Formula, Symmetry, Theory, Mean density of states in a window of roughly ±0.2 eV centred on EF [states/eV per atom]
Cd₃Se₄Sn, I4/mmm, HSE06, 0.095